{"formula": "α-cristobalite SiO2(101) with 4.9 single silanols per nm²", "case": "reaction O-Ni(C5H5)* + H2S → O-Ni(SH)* + CpH (co-reactant's ligand exchange; following O-H* + NiCp2 → O-Ni(C5H5)* + CpH; the grafted Ni is bonded to one O of the surface), 1.63 nm² cell", "xc": "transition-state theory on ωB97M-V//r2SCAN+rVV10", "remark": "r2SCAN+rVV10 missed its lab check on barriers; a spin crossing wasn't calculated", "decadic logarithm of the rate per available site in 1/s, from the gas phase over the barrier, at 1 Torr and 100 °C": -14.7, "decadic logarithm of the rate per available site in 1/s, from the gas phase over the barrier, at 1 Torr and 200 °C": -11.4, "decadic logarithm of the rate per available site in 1/s, from the gas phase over the barrier, at 1 Torr and 300 °C": -9.2, "decadic logarithm of the rate per available site in 1/s, from the gas phase over the barrier, at 1 Torr and 400 °C": -7.6, "log₁₀ of the first-order rate constant for reaction from the adsorbed state, in s⁻¹, at 100 °C": -6.9, "log₁₀ of the first-order rate constant for reaction from the adsorbed state, in s⁻¹, at 200 °C": -2.8}